Task: estimate the r2SCAN result for monoclinic manganese boride (MnB3) (C2/m).
Answer: heat of formation -0.17 eV per atom

Task: estimate the r2SCAN result for the (0 0 1) monoclinic CsBaSiTe3 surface (C2/m) (remark: may be polar).
Answer: surface energy σ 0.53 J m⁻²

Q: What does r2SCAN give for WMoS4 (Pmn21)?
A: The heat of formation is -0.94 eV per atom.

Q: What does r2SCAN+U give for triclinic chromium iridium tantalum oxide (Cr7IrTa8O32) (P1)?
A: The volume is 10.9 Å3/atom.

Task: estimate the r2SCAN+rVV10 result for triclinic TlBi15O8F32 (P1).
Answer: mass per unit volume 8.88 g/cm^3, E_compound − E_competing phases 10 meV atom⁻¹ and cohesive energy of the solid 4.00 eV per atom

Q: What does r2SCAN give for the neutral point defect V_O in monoclinic nickel rhodium oxide (NiRh3O8) (P2)?
A: The vacancy-induced Δμ_tot is -2.11 μB.

Q: What does r2SCAN give for monoclinic manganese zinc carbide (Mn10Zn2C5) (C2/m)?
A: The shear modulus is 77 GPa and the modulus of elasticity in tension is 193 GPa.

Q: What does r2SCAN give for the point defect He_i in D88 Zr5Si3?
A: The He binding energy (one added atom) is -2.05 eV, the relaxation volume of one He interstitial is 4.8 Å^3 and the change in total magnetic moment of the cell on adding one He atom is 0.00 μB.